rhombohedral cadmium dichloride (CdCl2) [No. 166], 2D form, N = 2 layers by PBEsol+D3(BJ) -> electron affinity 4.11 eV
(010) β-TaNO surface [No. 14], film thickness 5.0 Å by BLYP -> electron affinity 2.16 eV
Ga4AlP5 [Imm2], (100) surface, 3.9 Å film by r2SCAN+D3(BJ) -> electron affinity 3.65 eV
indium mononitride (InN), (10-10) face, film thickness 6.2 Å by PBEsol -> electron affinity 4.54 eV [measured: InN (P63mc): electron affinity 5.8 eV (approximate value)]
Ta2O5 [Cmmm], (010) surface, 6.6 Å film by LAK -> electron affinity 3.29 eV [measured: Ta2O5 (phase not stated): electron affinity 3.2 eV]
tetragonal aurous bromide (AuBr) [No. 138], 2D form, number of layers: 1 by PBE0@PBE -> electron affinity 2.58 eV
(010) monoclinic GaIn2AsP2 surface [No. 9], film thickness 18.5 Å by PBEsol -> electron affinity 4.18 eV
rhombohedral thallium bismuth diselenide (TlBiSe2) [No. 166], (11-20) face, film thickness 4.3 Å by PBE -> electron affinity 3.29 eV
romarchite (tin(II) oxide), 2D form, N = 4 layers by PBE+D3(BJ) -> electron affinity 3.93 eV [measured: SnO (P4/nmm): electron affinity 3.8 eV (printed film about 4 nm thick, UPS)]
(010) orthorhombic AlIn2AsSb2 surface [No. 44], film thickness 19.8 Å by PBEsol -> electron affinity 4.31 eV
monoclinic ordered W0.5Mo0.5SSe [No. 8], 2D form, number of layers: 1 by HSE06@PBE -> electron affinity 3.34 eV
monoclinic chromium phosphorus tetrasulfide (CrPS4) [No. 12], 2D form, number of layers: 1 by HSE06 -> electron affinity 4.42 eV
monoclinic MoV2O8 [No. 8], 2D form, N = 2 layers by LDA (remark: doubtful) -> electron affinity 7.89 eV
(11-20) rhombohedral ordered NaTa0.5Nb0.5O3 surface [No. 148], film thickness 8.3 Å by WC -> electron affinity 3.84 eV
Zn3Cd2MgO6, (10-10)-oriented slab, ~10 Å thick ({11-20} of the parent hexagonal lattice) by LDA -> electron affinity 5.14 eV
WTiMoS6 [Cm], sheet, 2 layers by optB88-vdW (remark: doubtful) -> electron affinity 6.05 eV